low-density non-crystalline InGaZnO₄ (mass density 5.53 g/cm³), O atom (bonded to 1 Ga and 2 Zn; 3.27 Å from the defect) at an O vacancy (charge 0; the missing O was bonded to 1 Ga and 2 Zn; nearest metals Zn at 1.7 Å, Ga at 1.9 Å, Zn at 2.5 Å, Zn at 3.3 Å and Ga at 3.8 Å) by HSE06 on r²SCAN geometries (remark: such values missed their lab check; a learned potential made the glass; it may ionize in a larger cell) -> ¹⁷O quadrupolar coupling constant C_Q 5.30 MHz